compound & space group & observed & method & result \\
\hline
monoclinic Ca$_{2}$Cu$_{2}$Sn & C2/c & - & r²SCAN & 44 component of the elastic stiffness tensor in Voigt notation 30.9 GPa; 55 component of the elastic stiffness tensor in Voigt notation 39.6 GPa; 66 component of the elastic stiffness tensor in Voigt notation 24.8 GPa; 15 component of the elastic stiffness tensor in Voigt notation -11.8 GPa; 25 component of the elastic stiffness tensor in Voigt notation 3.5 GPa; 35 component of the elastic stiffness tensor in Voigt notation -5.0 GPa \\
tetragonal InNi$_{9}$Si$_{2}$ & P4/mmm & - & r²SCAN & Ni 3d contribution to N(E$_{F}$) in states per eV per Ni atom 0.77; In 5s contribution to N(E$_{F}$) in states per eV per In atom 0.11; In 5p contribution to N(E$_{F}$) in states per eV per In atom 0.065; Si 3p contribution to N(E$_{F}$) in states per eV per Si atom 0.093 \\
trigonal IrZn$_{2}$Zr$_{3}$ & P$\bar{3}$m1 & - & r²SCAN & plasma frequency 3.11 eV; rms electron group velocity at E$_{F}$ 3.26 ×10⁵ m/s; λ × ρ$_{0}$ 17.3 ×10⁻¹⁶ Ω m²; minimum plasma frequency 3.10 eV; maximum plasma frequency 3.11 eV; best-axis ρλ 16.7 ×10⁻¹⁶ Ω m² \\
monoclinic O$_{3}$PbTi & P2$_{1}$/m & O3PbTi (P4mm): bulk modulus = 81.56 GPa & r²SCAN & band gap pressure coefficient -51.2 meV/GPa; calculated band-gap deformation potential dE_g/d ln V 2.25 eV; calculated derivative of the smallest direct gap with respect to ln V 2.25 eV; inverse volume compressibility 43.9 GPa \\
Ca4TaN4 & P-1 & - & r²SCAN & incompressibility 94 GPa \\
Hf2Mn3Al & P63/mmc & - & r²SCAN & bandgap calculated with spin–orbit coupling (SOC) 0.00 eV \\
monoclinic FeH$_{2}$O$_{7}$P$_{2}$ & C2/c & - & HSE & calculated E$_{g}$ 4.33 eV \\
orthorhombic GaSiTi$_{2}$ & Amm2 & - & r²SCAN & average Bader charge of Ti 1.27 e; average Bader charge of Ga -1.13 e; average Bader charge of Si -1.41 e \\